Relaxed structures from a DFT study of Ti substituting for Si at the coincidence interface of tetragonal MoSi2(110) with Ta-terminated WC-type TaN(0001)

They can include metastable forms and reference structures, such as a clean host or a free molecule. Learned potentials proposed many of the starting structures, and made any amorphous part.

A periodic cell (Mo24N27Si47Ta36Ti), relaxed in r2SCAN with the first 30 atoms held:
135
Lattice="9.0347 0 0 4.4959 7.8367 0 -0.1181 0.2051 24.6637" pbc="T T T"
Si 6.396 1.415 0.064
Si 6.456 6.654 0.063
N 3.025 5.264 20.648
N 9.002 5.301 20.585
N 1.533 2.676 20.651
N 4.552 2.669 20.668
N 7.564 2.652 20.658
N 6.036 5.262 20.691
N 4.522 7.891 20.704
N 7.547 7.896 20.689
N 10.575 7.888 20.663
Ta 10.449 4.485 22.004
Ta 9.118 1.787 22.111
Ta 3.07 1.867 22.112
Ta 4.491 4.326 22.139
Ta 7.537 4.374 22.051
Ta 9.072 7.039 22.062
Ta 12.073 6.965 22.113
Ta 6.097 1.79 22.206
Ta 6.049 6.993 22.217
Si 8.618 5.545 24.273
Si 1.763 1.58 24.407
Si 4.114 2.877 24.397
Si 8.509 3.006 24.384
Si 4.082 5.661 24.409
Si 10.723 6.897 24.375
Mo 4.014 0.326 24.519
Mo 8.524 0.362 24.508
Mo 10.94 4.186 24.495
Mo 6.291 4.3 24.497
Si 9.828 3.405 2.026
Si 3.028 4.7 2.049
Si 0.767 0.792 2.069
Si 5.264 0.772 2.136
Mo 3.036 2.086 2.077
Mo 7.561 2.113 2.083
Si 5.29 3.412 2.069
Si 7.548 4.708 2.061
Mo 5.267 6.014 2.096
Mo 9.807 6.003 2.05
Si 7.559 7.33 2.139
Si 12.05 7.321 2.073
Mo 4.165 0.134 4.345
Mo 8.678 0.142 4.334
Si 1.915 1.459 4.334
Si 4.139 2.745 4.334
Si 8.673 2.75 4.349
Mo 6.414 4.057 4.332
Mo 10.93 4.059 4.329
Si 8.684 5.364 4.329
Si 10.91 6.656 4.324
Si 6.437 1.456 4.351
Si 4.153 5.366 4.355
Si 6.386 6.66 4.354
Si 0.768 0.791 6.593
Si 5.274 0.79 6.618
Mo 3.027 2.101 6.601
Mo 7.545 2.096 6.599
Si 5.283 3.409 6.59
Si 9.821 3.412 6.607
Si 3.006 4.7 6.612
Si 7.517 4.702 6.591
Mo 5.271 6.019 6.595
Mo 9.792 6.02 6.581
Si 7.537 7.335 6.606
Si 12.062 7.331 6.594
Mo 4.138 0.135 8.825
Mo 6.397 4.06 8.832
Si 8.68 5.374 8.803
Si 10.874 6.67 8.835
Mo 8.703 0.134 8.852
Si 1.9 1.462 8.904
Si 6.428 1.452 8.868
Si 4.157 2.741 8.923
Si 8.671 2.749 8.866
Mo 10.918 4.076 8.852
Si 4.149 5.358 8.88
Si 6.4 6.674 8.874
Si 7.539 4.764 10.871
Si 12.008 7.323 10.89
Mo 7.567 2.079 11.09
Mo 2.954 2.246 11.112
Mo 5.304 5.989 11.122
Mo 9.738 5.963 11.113
Si 0.783 0.718 11.216
Ti 5.221 0.783 11.213
Si 9.722 3.434 11.209
Si 2.984 4.813 11.228
Si 5.421 3.401 11.261
Si 7.521 7.401 11.424
Ta 7.554 4.436 13.4
Ta 12.047 7.096 13.418
Ta 9.122 1.848 13.509
Ta 4.444 4.426 13.498
Ta 10.65 4.385 13.514
Ta 3.085 1.637 13.6
Ta 6.076 1.847 13.569
Ta 5.986 7.03 13.591
Ta 9.066 6.994 13.597
N 7.577 2.672 14.938
N 6.029 5.283 14.941
N 1.553 2.661 14.986
N 4.538 2.663 14.979
N 3.039 5.289 14.963
N 9.068 5.27 14.954
N 7.544 7.838 15.044
N 4.519 7.91 14.976
N 10.561 7.904 14.986
Ta 7.553 4.406 16.35
Ta 3.044 1.788 16.411
Ta 6.054 1.799 16.396
Ta 9.07 1.8 16.383
Ta 4.542 4.405 16.376
Ta 10.567 4.403 16.369
Ta 6.035 7.012 16.413
Ta 9.056 7.01 16.405
Ta 12.062 7.027 16.368
N 1.533 2.662 17.816
N 4.551 2.665 17.831
N 7.556 2.665 17.811
N 3.036 5.283 17.804
N 6.041 5.276 17.817
N 9.048 5.271 17.797
N 4.528 7.888 17.826
N 7.534 7.887 17.839
N 10.563 7.894 17.823
Ta 9.068 1.792 19.249
Ta 7.541 4.407 19.22
Ta 10.554 4.409 19.216
Ta 9.043 7.024 19.236
Ta 12.063 7.015 19.247
Ta 3.039 1.793 19.263
Ta 6.059 1.792 19.267
Ta 4.538 4.408 19.255
Ta 6.034 7.018 19.281

A periodic cell (Mo24N27Si47Ta36Ti), relaxed in r2SCAN with the first 30 atoms held:
135
Lattice="9.0347 0 0 4.4959 7.8367 0 -0.1181 0.2051 24.6637" pbc="T T T"
Si 6.396 1.415 0.064
Si 6.456 6.654 0.063
N 3.025 5.264 20.648
N 9.002 5.301 20.585
N 1.533 2.676 20.651
N 4.552 2.669 20.668
N 7.564 2.652 20.658
N 6.036 5.262 20.691
N 4.522 7.891 20.704
N 7.547 7.896 20.689
N 10.575 7.888 20.663
Ta 10.449 4.485 22.004
Ta 9.118 1.787 22.111
Ta 3.07 1.867 22.112
Ta 4.491 4.326 22.139
Ta 7.537 4.374 22.051
Ta 9.072 7.039 22.062
Ta 12.073 6.965 22.113
Ta 6.097 1.79 22.206
Ta 6.049 6.993 22.217
Si 8.618 5.545 24.273
Si 1.763 1.58 24.407
Si 4.114 2.877 24.397
Si 8.509 3.006 24.384
Si 4.082 5.661 24.409
Si 10.723 6.897 24.375
Mo 4.014 0.326 24.519
Mo 8.524 0.362 24.508
Mo 10.94 4.186 24.495
Mo 6.291 4.3 24.497
Si 9.835 3.394 2.025
Si 3.035 4.689 2.049
Mo 9.814 5.993 2.05
Si 0.773 0.781 2.07
Si 5.271 0.761 2.137
Mo 3.043 2.075 2.078
Mo 7.568 2.102 2.083
Si 5.297 3.401 2.069
Si 7.555 4.698 2.06
Mo 5.274 6.003 2.096
Si 7.567 7.32 2.14
Si 12.057 7.311 2.072
Mo 4.181 0.111 4.347
Mo 8.694 0.119 4.336
Si 1.929 1.437 4.334
Si 4.151 2.722 4.337
Si 8.687 2.729 4.35
Mo 6.427 4.038 4.331
Mo 10.943 4.038 4.33
Si 8.698 5.343 4.326
Si 10.924 6.634 4.325
Si 6.452 1.436 4.351
Si 4.168 5.345 4.354
Si 6.401 6.639 4.355
Si 0.79 0.763 6.598
Si 5.294 0.76 6.611
Mo 3.047 2.066 6.603
Mo 7.566 2.07 6.591
Si 5.307 3.377 6.586
Si 9.838 3.376 6.612
Si 3.021 4.663 6.607
Si 7.542 4.669 6.588
Mo 5.295 5.986 6.603
Mo 9.808 5.986 6.582
Si 7.556 7.306 6.617
Si 12.085 7.307 6.593
Mo 4.203 0.119 8.84
Mo 8.704 0.113 8.845
Mo 6.425 3.996 8.84
Si 8.701 5.351 8.818
Si 10.919 6.611 8.799
Si 6.438 1.408 8.867
Si 4.174 2.727 8.889
Si 8.696 2.7 8.876
Mo 10.938 4.021 8.86
Si 4.167 5.324 8.868
Si 6.411 6.62 8.877
Si 1.941 1.397 8.963
Si 7.567 4.707 10.876
Si 12.02 7.268 10.867
Mo 7.557 2.017 11.113
Mo 3.078 2.227 11.129
Mo 5.278 5.937 11.099
Mo 9.821 5.947 11.095
Si 5.406 3.361 11.216
Si 9.756 3.377 11.223
Si 2.999 4.765 11.22
Si 0.733 0.663 11.306
Si 5.304 0.665 11.277
Ti 7.52 7.361 11.257
Ta 7.524 4.478 13.395
Ta 12.085 7.093 13.413
Ta 6.012 1.852 13.535
Ta 9.055 1.874 13.547
Ta 4.446 4.408 13.491
Ta 10.63 4.399 13.512
Ta 3.039 1.671 13.621
Ta 5.979 7.057 13.602
Ta 9.1 7.068 13.582
N 7.545 2.675 14.941
N 6.027 5.293 14.94
N 9.051 5.299 14.94
N 1.527 2.68 14.989
N 4.529 2.685 14.989
N 3.032 5.298 14.953
N 4.509 7.925 14.989
N 7.53 7.854 15.046
N 10.562 7.932 14.982
Ta 7.543 4.419 16.345
Ta 3.032 1.799 16.416
Ta 6.046 1.812 16.392
Ta 9.055 1.812 16.392
Ta 4.535 4.418 16.375
Ta 10.553 4.421 16.366
Ta 6.026 7.025 16.416
Ta 9.048 7.027 16.4
Ta 12.056 7.039 16.368
N 1.525 2.673 17.819
N 4.546 2.674 17.832
N 7.547 2.674 17.813
N 3.029 5.292 17.802
N 6.035 5.284 17.817
N 9.041 5.281 17.793
N 4.521 7.894 17.828
N 7.528 7.893 17.842
N 10.558 7.903 17.82
Ta 7.538 4.413 19.219
Ta 10.551 4.414 19.215
Ta 9.04 7.029 19.235
Ta 12.06 7.019 19.247
Ta 3.036 1.797 19.264
Ta 6.056 1.796 19.266
Ta 9.064 1.797 19.251
Ta 4.534 4.412 19.254
Ta 6.032 7.022 19.283

A periodic cell (Mo24N27Si47Ta36Ti), relaxed in r2SCAN with the first 30 atoms held:
135
Lattice="9.0347 0 0 4.4959 7.8367 0 -0.1181 0.2051 24.6637" pbc="T T T"
Si 6.396 1.415 0.064
Si 6.456 6.654 0.063
N 3.025 5.264 20.648
N 9.002 5.301 20.585
N 1.533 2.676 20.651
N 4.552 2.669 20.668
N 7.564 2.652 20.658
N 6.036 5.262 20.691
N 4.522 7.891 20.704
N 7.547 7.896 20.689
N 10.575 7.888 20.663
Ta 10.449 4.485 22.004
Ta 9.118 1.787 22.111
Ta 3.07 1.867 22.112
Ta 4.491 4.326 22.139
Ta 7.537 4.374 22.051
Ta 9.072 7.039 22.062
Ta 12.073 6.965 22.113
Ta 6.097 1.79 22.206
Ta 6.049 6.993 22.217
Si 8.618 5.545 24.273
Si 1.763 1.58 24.407
Si 4.114 2.877 24.397
Si 8.509 3.006 24.384
Si 4.082 5.661 24.409
Si 10.723 6.897 24.375
Mo 4.014 0.326 24.519
Mo 8.524 0.362 24.508
Mo 10.94 4.186 24.495
Mo 6.291 4.3 24.497
Si 9.832 3.403 2.025
Si 3.032 4.699 2.048
Si 0.771 0.791 2.068
Si 5.268 0.771 2.137
Mo 3.041 2.085 2.077
Mo 7.565 2.111 2.081
Si 5.295 3.411 2.069
Si 7.552 4.707 2.06
Mo 5.272 6.013 2.095
Mo 9.811 6.002 2.05
Si 7.564 7.33 2.139
Si 12.054 7.32 2.071
Mo 4.173 0.133 4.35
Mo 8.687 0.139 4.33
Si 1.922 1.457 4.33
Si 4.148 2.743 4.33
Si 8.68 2.747 4.348
Mo 6.422 4.056 4.329
Mo 10.938 4.055 4.33
Si 8.691 5.361 4.327
Si 10.916 6.652 4.319
Si 6.445 1.455 4.354
Si 4.164 5.365 4.356
Si 6.395 6.658 4.355
Si 0.781 0.789 6.583
Si 5.282 0.782 6.622
Mo 3.04 2.095 6.603
Mo 7.555 2.098 6.594
Si 5.302 3.407 6.585
Si 9.825 3.409 6.611
Si 3.014 4.698 6.608
Si 7.531 4.697 6.591
Mo 5.289 6.012 6.598
Mo 9.795 6.015 6.575
Si 7.548 7.33 6.621
Si 12.071 7.327 6.579
Mo 8.676 0.121 8.786
Mo 6.417 4.049 8.843
Si 8.696 5.38 8.805
Si 10.904 6.652 8.799
Mo 4.179 0.143 8.88
Si 6.421 1.444 8.863
Si 1.942 1.485 8.883
Si 8.693 2.724 8.898
Si 4.173 2.753 8.888
Mo 10.934 4.079 8.856
Si 4.168 5.348 8.868
Si 6.401 6.696 8.913
Si 7.572 4.746 10.88
Si 12.059 7.317 10.864
Mo 7.54 2.055 11.114
Mo 3.061 2.259 11.102
Mo 5.323 5.958 11.136
Mo 9.779 5.991 11.098
Ti 0.836 0.744 11.185
Si 5.296 0.7 11.233
Si 5.408 3.401 11.212
Si 2.996 4.81 11.225
Si 9.731 3.407 11.255
Si 7.585 7.363 11.427
Ta 7.522 4.432 13.404
Ta 12.111 7.093 13.406
Ta 5.997 1.836 13.518
Ta 4.441 4.402 13.493
Ta 10.642 4.413 13.525
Ta 3.026 1.64 13.603
Ta 9.047 1.855 13.569
Ta 6.012 7.001 13.612
Ta 9.102 7.03 13.581
N 7.534 2.67 14.94
N 9.061 5.282 14.945
N 1.545 2.66 14.98
N 4.521 2.668 14.984
N 3.039 5.288 14.965
N 6.025 5.268 14.957
N 7.531 7.841 15.047
N 4.522 7.904 14.984
N 10.566 7.916 14.972
Ta 3.034 1.787 16.411
Ta 6.043 1.8 16.387
Ta 9.06 1.799 16.394
Ta 4.534 4.402 16.379
Ta 7.544 4.405 16.353
Ta 10.559 4.407 16.368
Ta 6.029 7.01 16.422
Ta 9.049 7.013 16.399
Ta 12.059 7.026 16.366
N 1.528 2.664 17.818
N 4.546 2.664 17.83
N 7.546 2.664 17.812
N 3.03 5.284 17.804
N 6.036 5.274 17.82
N 9.043 5.273 17.795
N 4.523 7.886 17.83
N 7.53 7.886 17.84
N 10.558 7.895 17.818
Ta 7.539 4.407 19.221
Ta 10.552 4.41 19.216
Ta 9.041 7.025 19.235
Ta 12.061 7.015 19.247
Ta 3.037 1.793 19.264
Ta 6.056 1.792 19.265
Ta 9.064 1.793 19.251
Ta 4.535 4.407 19.256
Ta 6.032 7.018 19.285

A periodic cell (Mo24N27Si47Ta36Ti), relaxed in r2SCAN with the first 30 atoms held:
135
Lattice="9.0347 0 0 4.4959 7.8367 0 -0.1181 0.2051 24.6637" pbc="T T T"
Si 6.396 1.415 0.064
Si 6.456 6.654 0.063
N 3.025 5.264 20.648
N 9.002 5.301 20.585
N 1.533 2.676 20.651
N 4.552 2.669 20.668
N 7.564 2.652 20.658
N 6.036 5.262 20.691
N 4.522 7.891 20.704
N 7.547 7.896 20.689
N 10.575 7.888 20.663
Ta 10.449 4.485 22.004
Ta 9.118 1.787 22.111
Ta 3.07 1.867 22.112
Ta 4.491 4.326 22.139
Ta 7.537 4.374 22.051
Ta 9.072 7.039 22.062
Ta 12.073 6.965 22.113
Ta 6.097 1.79 22.206
Ta 6.049 6.993 22.217
Si 8.618 5.545 24.273
Si 1.763 1.58 24.407
Si 4.114 2.877 24.397
Si 8.509 3.006 24.384
Si 4.082 5.661 24.409
Si 10.723 6.897 24.375
Mo 4.014 0.326 24.519
Mo 8.524 0.362 24.508
Mo 10.94 4.186 24.495
Mo 6.291 4.3 24.497
Si 9.847 3.396 2.026
Si 3.048 4.692 2.046
Si 0.786 0.784 2.069
Si 5.283 0.763 2.138
Mo 3.057 2.078 2.077
Mo 7.58 2.104 2.081
Si 5.31 3.404 2.071
Si 7.568 4.701 2.058
Mo 5.287 6.006 2.098
Mo 9.827 5.996 2.051
Si 7.579 7.322 2.139
Si 12.07 7.314 2.074
Mo 8.716 0.128 4.336
Si 1.951 1.443 4.334
Si 4.175 2.729 4.335
Si 8.71 2.734 4.346
Mo 6.453 4.041 4.33
Mo 10.968 4.044 4.325
Si 8.722 5.348 4.327
Si 10.948 6.64 4.325
Mo 4.204 0.118 4.351
Si 6.474 1.44 4.351
Si 4.194 5.352 4.355
Si 6.426 6.645 4.356
Si 0.828 0.768 6.599
Si 5.323 0.765 6.618
Mo 3.082 2.076 6.6
Mo 7.601 2.075 6.599
Si 5.343 3.388 6.584
Si 9.871 3.385 6.603
Si 3.062 4.677 6.599
Si 7.576 4.684 6.589
Mo 5.334 5.997 6.593
Mo 9.841 5.998 6.581
Si 7.592 7.316 6.623
Si 12.125 7.31 6.6
Mo 8.765 0.098 8.849
Mo 6.463 4.033 8.833
Mo 11.011 4.047 8.82
Si 8.758 5.339 8.821
Si 10.957 6.625 8.801
Mo 4.224 0.114 8.877
Si 6.484 1.407 8.87
Si 4.236 2.731 8.871
Si 8.706 2.706 8.85
Si 4.226 5.332 8.866
Si 6.469 6.653 8.89
Si 1.974 1.45 8.966
Si 7.652 4.669 10.888
Si 12.091 7.237 10.869
Mo 7.597 1.988 11.097
Mo 3.264 2.163 11.101
Mo 5.364 5.949 11.119
Mo 9.84 5.973 11.101
Si 5.383 0.641 11.21
Ti 9.912 3.217 11.168
Si 5.48 3.388 11.221
Si 3.034 4.756 11.254
Si 7.598 7.321 11.319
Si 0.834 0.648 11.379
Ta 7.515 4.409 13.406
Ta 12.078 7.082 13.417
Ta 5.928 1.822 13.498
Ta 4.445 4.401 13.505
Ta 10.626 4.413 13.54
Ta 9.028 7.067 13.544
Ta 2.904 1.718 13.603
Ta 8.988 1.817 13.593
Ta 5.995 6.991 13.597
N 7.505 2.675 14.941
N 9.036 5.289 14.934
N 1.48 2.682 15.008
N 4.482 2.664 14.973
N 3.021 5.287 14.97
N 5.997 5.281 14.959
N 4.491 7.894 14.997
N 7.502 7.856 15.031
N 10.522 7.92 14.954
Ta 7.522 4.412 16.349
Ta 3.008 1.794 16.412
Ta 6.019 1.804 16.377
Ta 9.033 1.802 16.404
Ta 4.514 4.407 16.381
Ta 10.535 4.418 16.377
Ta 6.01 7.016 16.417
Ta 9.025 7.019 16.386
Ta 12.036 7.029 16.367
N 1.511 2.667 17.825
N 4.53 2.666 17.828
N 7.527 2.668 17.812
N 3.015 5.288 17.806
N 6.021 5.28 17.82
N 9.026 5.28 17.794
N 4.507 7.888 17.832
N 7.516 7.89 17.837
N 10.541 7.898 17.811
Ta 7.53 4.41 19.221
Ta 10.542 4.412 19.218
Ta 9.032 7.027 19.231
Ta 12.052 7.017 19.247
Ta 3.029 1.794 19.263
Ta 6.047 1.793 19.262
Ta 9.056 1.794 19.254
Ta 4.527 4.409 19.256
Ta 6.024 7.02 19.283

A periodic cell (Mo24N27Si47Ta36Ti), relaxed in r2SCAN with the first 30 atoms held:
135
Lattice="9.0347 0 0 4.4959 7.8367 0 -0.1181 0.2051 24.6637" pbc="T T T"
Si 6.396 1.415 0.064
Si 6.456 6.654 0.063
N 3.025 5.264 20.648
N 9.002 5.301 20.585
N 1.533 2.676 20.651
N 4.552 2.669 20.668
N 7.564 2.652 20.658
N 6.036 5.262 20.691
N 4.522 7.891 20.704
N 7.547 7.896 20.689
N 10.575 7.888 20.663
Ta 10.449 4.485 22.004
Ta 9.118 1.787 22.111
Ta 3.07 1.867 22.112
Ta 4.491 4.326 22.139
Ta 7.537 4.374 22.051
Ta 9.072 7.039 22.062
Ta 12.073 6.965 22.113
Ta 6.097 1.79 22.206
Ta 6.049 6.993 22.217
Si 8.618 5.545 24.273
Si 1.763 1.58 24.407
Si 4.114 2.877 24.397
Si 8.509 3.006 24.384
Si 4.082 5.661 24.409
Si 10.723 6.897 24.375
Mo 4.014 0.326 24.519
Mo 8.524 0.362 24.508
Mo 10.94 4.186 24.495
Mo 6.291 4.3 24.497
Si 9.816 3.402 2.023
Si 3.016 4.697 2.049
Si 0.754 0.788 2.068
Si 5.252 0.769 2.135
Mo 3.023 2.082 2.077
Mo 7.55 2.11 2.083
Si 5.278 3.409 2.066
Si 7.537 4.705 2.06
Mo 5.256 6.011 2.094
Mo 9.795 6 2.05
Si 7.548 7.328 2.14
Si 12.038 7.318 2.071
Mo 4.142 0.13 4.35
Mo 8.656 0.136 4.332
Si 1.89 1.452 4.326
Si 4.116 2.739 4.33
Mo 6.392 4.053 4.327
Mo 10.907 4.052 4.33
Si 8.663 5.36 4.322
Si 10.889 6.651 4.324
Si 6.414 1.451 4.351
Si 8.648 2.742 4.351
Si 4.132 5.361 4.351
Si 6.364 6.654 4.358
Si 0.731 0.779 6.589
Si 5.242 0.78 6.627
Mo 2.994 2.087 6.601
Mo 7.511 2.084 6.597
Si 5.253 3.399 6.574
Si 9.78 3.405 6.606
Si 2.971 4.695 6.608
Si 7.493 4.695 6.578
Mo 5.24 6.012 6.597
Mo 9.759 6.019 6.575
Si 7.51 7.327 6.621
Si 12.032 7.324 6.59
Mo 6.386 4.052 8.776
Mo 10.854 4.063 8.844
Si 8.638 5.369 8.803
Si 10.844 6.643 8.806
Mo 4.108 0.131 8.893
Mo 8.643 0.122 8.852
Si 1.844 1.441 8.893
Si 6.359 1.454 8.906
Si 4.056 2.747 8.852
Si 8.631 2.725 8.867
Si 4.116 5.329 8.896
Si 6.361 6.665 8.877
Si 7.474 4.692 10.868
Si 11.963 7.27 10.883
Mo 7.521 2.012 11.133
Mo 2.864 2.193 11.075
Ti 5.245 3.272 11.129
Mo 5.267 5.965 11.126
Mo 9.728 5.971 11.097
Si 0.712 0.669 11.219
Si 9.669 3.426 11.218
Si 2.977 4.77 11.258
Si 7.523 7.333 11.321
Si 5.228 0.667 11.371
Ta 7.562 4.428 13.397
Ta 12.091 7.069 13.423
Ta 9.17 1.844 13.506
Ta 4.47 4.419 13.543
Ta 10.64 4.409 13.529
Ta 3.167 1.702 13.593
Ta 6.108 1.821 13.586
Ta 9.089 7.01 13.582
Ta 6.041 7.059 13.559
N 7.596 2.676 14.938
N 6.05 5.295 14.938
N 1.587 2.667 14.976
N 4.584 2.688 15.009
N 3.05 5.297 14.973
N 9.088 5.285 14.958
N 4.556 7.916 14.963
N 7.569 7.858 15.031
N 10.59 7.902 14.988
Ta 7.571 4.413 16.348
Ta 3.065 1.796 16.41
Ta 6.075 1.803 16.405
Ta 9.089 1.806 16.378
Ta 4.561 4.417 16.39
Ta 10.581 4.411 16.373
Ta 6.055 7.021 16.403
Ta 9.07 7.019 16.403
Ta 12.082 7.032 16.371
N 1.546 2.666 17.815
N 4.564 2.669 17.838
N 7.57 2.67 17.812
N 3.047 5.289 17.808
N 6.055 5.285 17.818
N 9.06 5.277 17.796
N 4.542 7.892 17.822
N 7.546 7.892 17.837
N 10.575 7.897 17.824
Ta 9.074 1.795 19.247
Ta 7.548 4.41 19.22
Ta 10.561 4.412 19.218
Ta 9.049 7.027 19.236
Ta 12.07 7.018 19.248
Ta 3.046 1.795 19.263
Ta 6.066 1.794 19.269
Ta 4.544 4.411 19.259
Ta 6.041 7.022 19.279

A periodic cell (Mo24N27Si47Ta36Ti), relaxed in r2SCAN with the first 30 atoms held:
135
Lattice="9.0347 0 0 4.4959 7.8367 0 -0.1181 0.2051 24.6637" pbc="T T T"
Si 6.396 1.415 0.064
Si 6.456 6.654 0.063
N 3.025 5.264 20.648
N 9.002 5.301 20.585
N 1.533 2.676 20.651
N 4.552 2.669 20.668
N 7.564 2.652 20.658
N 6.036 5.262 20.691
N 4.522 7.891 20.704
N 7.547 7.896 20.689
N 10.575 7.888 20.663
Ta 10.449 4.485 22.004
Ta 9.118 1.787 22.111
Ta 3.07 1.867 22.112
Ta 4.491 4.326 22.139
Ta 7.537 4.374 22.051
Ta 9.072 7.039 22.062
Ta 12.073 6.965 22.113
Ta 6.097 1.79 22.206
Ta 6.049 6.993 22.217
Si 8.618 5.545 24.273
Si 1.763 1.58 24.407
Si 4.114 2.877 24.397
Si 8.509 3.006 24.384
Si 4.082 5.661 24.409
Si 10.723 6.897 24.375
Mo 4.014 0.326 24.519
Mo 8.524 0.362 24.508
Mo 10.94 4.186 24.495
Mo 6.291 4.3 24.497
Si 9.829 3.405 2.026
Si 3.03 4.701 2.049
Si 0.768 0.792 2.071
Si 5.267 0.774 2.138
Mo 3.038 2.088 2.082
Mo 7.563 2.113 2.087
Si 5.292 3.413 2.071
Si 7.55 4.709 2.063
Mo 5.27 6.015 2.098
Mo 9.81 6.003 2.055
Si 7.563 7.333 2.14
Si 12.053 7.322 2.075
Mo 8.683 0.143 4.342
Si 1.92 1.459 4.334
Si 4.147 2.746 4.339
Mo 6.417 4.059 4.339
Mo 10.934 4.062 4.34
Si 8.687 5.368 4.327
Si 10.916 6.661 4.327
Mo 4.173 0.137 4.351
Si 6.442 1.458 4.359
Si 8.674 2.749 4.354
Si 4.159 5.369 4.354
Si 6.392 6.662 4.356
Si 0.779 0.804 6.599
Si 5.284 0.796 6.62
Mo 3.035 2.091 6.601
Mo 7.549 2.096 6.608
Si 5.282 3.431 6.615
Si 9.819 3.409 6.611
Si 2.997 4.696 6.6
Si 7.538 4.701 6.589
Mo 5.303 6.034 6.589
Mo 9.784 6.029 6.584
Si 7.549 7.342 6.614
Si 12.083 7.317 6.617
Si 8.688 5.382 8.821
Si 10.861 6.668 8.811
Mo 4.16 0.156 8.896
Mo 8.717 0.188 8.871
Si 6.429 1.444 8.886
Si 1.921 1.471 8.94
Si 4.162 2.715 8.89
Si 8.671 2.745 8.89
Mo 6.453 4.039 8.855
Mo 10.899 4.056 8.872
Ti 4.136 5.34 8.948
Si 6.415 6.678 8.887
Si 7.566 4.762 10.911
Si 12.038 7.282 10.879
Mo 7.542 2.057 11.12
Mo 3.058 2.256 11.137
Mo 9.761 6.006 11.119
Si 5.39 3.419 11.2
Si 9.733 3.418 11.228
Mo 5.335 6.012 11.177
Si 0.815 0.738 11.258
Si 5.287 0.715 11.251
Si 2.989 4.827 11.294
Si 7.561 7.418 11.38
Ta 7.53 4.43 13.419
Ta 12.083 7.058 13.417
Ta 6.016 1.827 13.52
Ta 9.081 1.858 13.519
Ta 4.451 4.398 13.498
Ta 10.636 4.393 13.523
Ta 3.057 1.646 13.616
Ta 6.009 7.022 13.59
Ta 9.082 7.024 13.57
N 7.551 2.658 14.927
N 6.03 5.276 14.949
N 9.062 5.278 14.945
N 1.545 2.659 14.979
N 4.529 2.662 14.984
N 3.039 5.286 14.96
N 7.536 7.835 15.049
N 4.522 7.902 14.97
N 10.565 7.908 14.963
Ta 3.038 1.785 16.415
Ta 6.05 1.795 16.385
Ta 9.063 1.796 16.382
Ta 4.539 4.403 16.378
Ta 7.548 4.403 16.352
Ta 10.56 4.405 16.368
Ta 6.033 7.009 16.415
Ta 9.051 7.009 16.398
Ta 12.062 7.025 16.366
N 1.529 2.662 17.815
N 4.55 2.663 17.829
N 7.551 2.662 17.808
N 3.033 5.282 17.802
N 6.038 5.274 17.817
N 9.045 5.271 17.794
N 4.525 7.886 17.823
N 7.532 7.884 17.839
N 10.561 7.893 17.815
Ta 9.065 1.792 19.248
Ta 7.54 4.406 19.22
Ta 10.553 4.409 19.216
Ta 9.042 7.024 19.234
Ta 12.062 7.015 19.246
Ta 3.038 1.792 19.263
Ta 6.058 1.791 19.264
Ta 4.536 4.407 19.255
Ta 6.033 7.017 19.282
